Computed values

In the lab, Si3N4 (phase not stated) shows a mean surface energy of 1.8 J/m² (clean powder).
Task: estimate the WC result for the (0001) surface of β-Si3N4 (space group P63/m) (4.4 Å film) (remark: doubtful: it includes the strain energy of another functional's geometry).
Answer: surface energy 3.14 J/m²